Simulation summary

Calculations on the (100) surface of La2OSe2 (space group Cmc21) (6.2 Å film) with r2SCAN meta-GGA yield a surface energy of 0.87 J/m². Calculations on CaMg2S3 (11-20) (space group P-3m1) (9.4 Å film) with DFT-LDA (remark: doubtful: it includes the strain energy of another functional's geometry) yield a surface energy of 1.07 J/m². Calculations on FeCoGa (100) (space group I4mm) (4.3 Å film) with HSE06 hybrid DFT (remark: doubtful: it includes the strain energy of another functional's geometry) yield a surface energy of 1.71 J/m². Calculations on the (110) surface of RuIr3 (space group P4/mmm) (3.8 Å film) with r2SCAN meta-GGA yield a surface energy of 3.21 J/m². Calculations on SrZnGa2 (001) (space group Cmcm) (10.1 Å film) with MACE-MPA-0 (machine-learned potential) yield a surface energy of 0.76 J/m². With GGA-PBEsol, we obtain for HfTi2O (100) (space group Cmmm) (11.4 Å film) a surface energy of 2.06 J/m². Calculations on ordered Sr0.5Ca0.5AuSn (11-20) (space group P-3m1) (4.8 Å film) with HSE12s (remark: doubtful: it includes the strain energy of another functional's geometry) yield a surface energy of 0.77 J/m². With r²SCAN+D3(BJ), we obtain for the (100) surface of La2AgGa2 (space group P4/mbm) (14.2 Å film) (remark: doubtful: it includes the strain energy of another functional's geometry) a surface energy of 1.22 J/m². With vdW-DF2, we obtain for W4Mo4Cr (110) (space group Fmmm) (8.0 Å film) (remark: doubtful: it includes the strain energy of another functional's geometry) a surface energy of 2.71 J/m². With MEAM (force field), we obtain for MoPd12 (001) (space group Im-3) (11.0 Å film) a surface energy of 1.44 J/m². With HSE06 hybrid DFT, we obtain for AgCu5 (010) (space group Amm2) (6.6 Å film) (remark: doubtful: it includes the strain energy of another functional's geometry) a surface energy of 1.24 J/m². With HSE06 hybrid DFT, we obtain for Ba6NiCu (11-20) (space group P-31c) (7.6 Å film) (remark: doubtful: it includes the strain energy of another functional's geometry) a surface energy of 0.40 J/m². With r2SCAN meta-GGA, we obtain for Ca4AuSnN2 (010) (space group Amm2) (8.7 Å film) a surface energy of 1.14 J/m². Calculations on Sr2OsH6 (110) (space group Fm-3m) (8.0 Å film) with r²SCAN+SOC yield a surface energy of 0.82 J/m². Calculations on the (11-20) surface of MgHfAs2 (space group R3m) (9.5 Å film) with DFT-LDA (remark: doubtful: it includes the strain energy of another functional's geometry) yield a surface energy of 1.16 J/m². Calculations on TaIr (001) (space group I41/amd) (10.4 Å film) with mBEEF (remark: doubtful: it includes the strain energy of another functional's geometry) yield a surface energy of 2.90 J/m². With HSE06 hybrid DFT, we obtain for V7Ru (100) (space group I4/mmm) (10.5 Å film) (remark: doubtful: it includes the strain energy of another functional's geometry) a surface energy of 2.91 J/m². Calculations on Pd3AuBi6Sb2 (0001) (space group R-3) (11.9 Å film) with GGA-PBEsol yield a surface energy of 0.82 J/m². With r2SCAN meta-GGA, we obtain for Ga5N2P2Sb (11-20) (space group R3m) (5.5 Å film) a surface energy of 0.49 J/m². With r²SCAN+SOC, we obtain for the (110) surface of NbW2Mo (space group F-43m) (11.2 Å film) a surface energy of 3.16 J/m². With r²SCAN-L, we obtain for Na2ThF6 (11-20) (space group P-31m) (11.3 Å film) (remark: doubtful: it includes the strain energy of another functional's geometry) a surface energy of 0.45 J/m². With SOGGA, we obtain for Ir4CuAl5 (110) (space group P4/mmm) (4.2 Å film) (remark: doubtful: it includes the strain energy of another functional's geometry) a surface energy of 2.34 J/m². Calculations on KTlCdSnTe4 (001) (space group I222) (12.7 Å film) with HSE06 hybrid DFT yield a surface energy of 0.13 J/m². Calculations on IrAl2 (10-10) (space group P-62m) (12.3 Å film) with GGA-PBEsol yield a surface energy of 2.03 J/m².